{"compound": "monoclinic HfO₂", "system": "barium-for-hafnium substitution complexed with a tungsten-for-hafnium substitution, charge +1, spin 1/2, about C1 symmetry, nucleus: Ba with 8 O at 2.41 to 3.27 Å, part of the defect, 4.43 Å from the atom with the most spin", "method": "DD-PBE0 on HSE06 geometries", "remark": "a lower, rearranged state exists; the isotropic part lacks core polarization", "isotropic ¹³⁷Ba hyperfine coupling a [MHz]": 80.2, "anisotropic ¹³⁷Ba hyperfine parameter b (A∥ = a + 2b) [MHz]": 26.6}